Calculated properties

K2ScTe2 in P-3m1, trigonal was studied in r2SCAN+rVV10, where its magnetic moment equals 0.00 μB/atom. Within r2SCAN+rVV10, Rb15LiAg8Tb8Cl48 in R3m, rhombohedral (non-spin-polarized) is found to have an E_f of -2.15 eV/atom. K19InSn(CN2)11 in P1 was studied in hybrid DFT (HSE06), where its calculated lowest direct bandgap equals 3.70 eV and its calculated band gap with SOC equals 3.64 eV. Cr3Fe in P4/mmm, tetragonal was studied in DFT (r2SCAN) (remark: the magnetic order is undecided), where its maximum magnetic moment on an individual atom equals 2.45 μ_B, its saturation magnetic polarisation J_s equals 0.47 T, its magnitude of the spin polarization at the Fermi level equals 61 % and its E(lowest non-FM order) − E(FM) equals -147 meV per magnetic atom. Within DFT (r2SCAN), trivanadium tetrasulfide (V3S4) in P6_3/m, hexagonal is found to have a maximum magnetic moment on an individual atom of 1.71 μ_B, a saturation magnetic polarisation J_s of 0.00 T and an E(lowest non-FM order) − E(FM) of -119 meV per magnetic atom. sodium tellurite (Na2TeO3) in P2_1/c, monoclinic was studied in r2SCAN+rVV10, where its energy gain upon hole self-trapping equals 0.26 eV and its hole polaron level above the VBM equals 1.21 eV. Within DFT (r2SCAN), the (10-10) surface of WRu6Si in P-6m2 is found to have a surface energy of 2.45 J/m^2. Within DFT (r2SCAN), ZnRh2Se4 in Fd-3m, cubic is found to have a B_0 of 95 GPa. sodium tetrasilicate (Na2Si4O9) in C2/m, monoclinic was studied in DFT (r2SCAN), where its average volume per atom equals 14.1 A^3/atom. the (211) Hf7AsO16 surface in P1, triclinic was studied in DFT (r2SCAN), where its surface energy equals 1.32 J/m^2. CuMgBeAlS4 in Pc, monoclinic was studied in DFT (r2SCAN), where its hole polaron level above the VBM equals 0.32 eV and its energy gain upon hole self-trapping equals 0.10 eV. Within hybrid DFT (HSE06), Ge3F8 in P2_1/c, monoclinic is found to have an E_f of -2.30 eV/atom.